AM05 run on Pt7Cu5 in P4mm finished: density of states within about 0.4 eV of the Fermi energy = 0.984 states/eV per atom
HSE run on NiPt2Y3, film with its surfaces parallel to the (110) planes, approximately 12 Å thick, {110} in cubic notation, with iridium replacing the outermost platinum finished: calculated band gap E_g = 0.0 eV
GGA-PBEsol run on RuRh2Ga3 in P-3m1, (10-10) surface, 3.7 Å film finished: density of states within about 0.2 eV of the Fermi energy = 1.236 states/eV per atom
GGA-PBEsol run on Ga2Mn2Si in P-3m1, (0001) surface plane, slab thickness = 10.0 Å finished: density of states within about 0.2 eV of the Fermi energy = 0.567 states/eV per atom, spin polarisation in the vicinity of the Fermi level = 7.39 %, maximum site-projected spin moment = 2.789 Bohr magnetons
BEEF-vdW run on In3NiRh2Y3 in P31m, Lu_Y center, substitution level 1/9 finished: density of states within about 0.4 eV of the Fermi energy = 0.652 states/eV per atom
optB88-vdW run on TaMoN in Cm, (010) surface, 7.3 Å film finished: density of states within about 0.2 eV of the Fermi energy = 0.623 states/eV per atom
r²SCAN run on Ti3WAl2C2 in P3m1, neutral Al-on-C antisite (next to 6 Ti), 32-atom cell finished: average outward displacement of the defect's nearest neighbors = 0.243 angstrom, maximum atomic displacement in the host lattice = 0.256 angstrom
rVV10 run on Sn2NbZrS8 in Pm, Ga_Sn center (site 2 of 2), substitution level 1/8 (remark: doubtful) finished: ΔE_sub = -0.5 eV
SOGGA run on AlGaIn2N4 in P-42m, Al_In^{×} center, 32 atoms per supercell finished: calculated widest gap in the density of states around E_F = 0.858 eV, calculated E_LUMO − E_HOMO = 0.858 eV
HSE run on TmPd2In in Fm-3m finished: density of states within about 0.4 eV of the Fermi energy = 1.330 states/eV per atom, spin polarisation in the vicinity of the Fermi level = -70.02 %, maximum site-projected spin moment = 1.764 Bohr magnetons
M06-SX run on Tl2MnGeCl6 in R-3, neutral Cl interstitial, 30-atom cell (remark: not the ground state) finished: calculated widest gap in the density of states around E_F = 3.005 eV, calculated E_LUMO − E_HOMO = 0.000 eV, total spin magnetic moment of the cell = 14 Bohr magnetons, maximum site-projected spin moment = 4.584 Bohr magnetons
HSE12s run on Y3NiAl3Ge2 in P-62m, (10-10) surface, 6.0 Å film finished: density of states within about 0.2 eV of the Fermi energy = 0.306 states/eV per atom
GGA-PBEsol run on AlNiCa, film with its surfaces parallel to the (010) planes, slab thickness of about 8 Å, indexed in the ordered cell, Ni atoms nearest the surface replaced with Pt finished: work function = 3.3 eV
GGA-PBEsol run on Cr4AuGaC2 in P-6m2, (11-20) surface, 5.7 Å film finished: calculated band gap E_g = 0.0 eV
HSE run on CuGeO3 (copper germanate), Li_Cu center in a sheet, substitution level 1/6 (remark: doubtful: it includes the strain energy of another functional's geometry) finished: ΔE_sub = -0.7 eV
HSE run on Li2KF3 in I4/mmm, (100) surface plane, slab thickness = 5.6 Å finished: electron affinity χ = 0.8 eV
HSE run on AlCo2Si2 in P-3m1, Zr_Al center, substitution level 1/9 finished: density of states within about 0.4 eV of the Fermi energy = 0.219 states/eV per atom
GGA-PBEsol run on Mn5Si3-type Y5Si3, Ni_Si center, substitution level 1/12 finished: density of states within about 0.4 eV of the Fermi energy = 0.764 states/eV per atom
GGA-PBEsol run on PtTi2 in I4/mmm, Ag_Pt center, substitution level 1/9 finished: density of states within about 0.4 eV of the Fermi energy = 0.739 states/eV per atom
MACE-MPA-0 (machine-learned potential) run on InNiCoSb in P2_1 (remark: without LO-TO splitting) finished: highest phonon wavenumber at q = 0 (without LO–TO splitting) = 195 1/cm
GGA-PBEsol run on FeCo11Ni3Cu3 in P3, far pair finished: density of states within about 0.4 eV of the Fermi energy = 0.975 states/eV per atom, spin polarisation in the vicinity of the Fermi level = -49.92 %, total spin magnetic moment of the cell = 43.62 Bohr magnetons, maximum site-projected spin moment = 2.425 Bohr magnetons, defect pairing energy (negative when pairing is favourable) = 0.061 eV
r²SCAN+D3(BJ) run on GeSeTe in P3m1 finished: average volume per atom = 25 Å³ per atom
HSE run on CaMgIn in P31m, neutral Mg-on-Ca antisite, 27-atom cell finished: density of states within about 0.4 eV of the Fermi energy = 0.465 states/eV per atom
GGA-PBEsol run on La2Mg3Sr in P4/mmm, (110) surface plane, slab thickness = 8.4 Å (remark: doubtful) finished: density of states within about 0.2 eV of the Fermi energy = 1.176 states/eV per atom
HSE run on AgPd2Ca3 in P4/mmm, (110) surface plane, slab thickness = 10.0 Å finished: calculated band gap E_g = 0.0 eV
PET-OMat-S (machine-learned potential) run on Sc6PtTe2 in P31m, neutral Pt-on-Te antisite, 27-atom cell, from the pure elements finished: E_form = 0.3 eV
GGA-PBEsol run on CuBC4N4 (copper(I) tetracyanoborate) in P-43m, Sc_Cu center, substitution level 1/4 finished: total spin magnetic moment of the cell = 2 Bohr magnetons, maximum site-projected spin moment = 0.503 Bohr magnetons
GGA-PBEsol run on ZnTiF6 (zinc hexafluorotitanate) in P-31c, V_Zn^{×} center, 48 atoms per supercell finished: calculated widest gap in the density of states around E_F = 4.547 eV, calculated E_LUMO − E_HOMO = 0.000 eV
mBEEF run on Co5WTi3Ta3 in Imm2 finished: magnetization M = 0.5 μ_B/atom
GGA-PBEsol run on K2Ti2O5 in C2/m, S substituting for O (next to 1 Ti), 1 in 20 finished: ΔE_sub = 2.5 eV
OFR2 run on HfNb2Mo8 in C2/m, (001) surface, 20.6 Å film finished: calculated band gap E_g = 0.0 eV
r²SCAN run on ZnGa2O4 (zinc gallate) in Imma, V_Ga^{×} center (4-fold site), 28 atoms per supercell finished: average outward displacement of the defect's nearest neighbors = 0.195 angstrom, maximum atomic displacement in the host lattice = 0.206 angstrom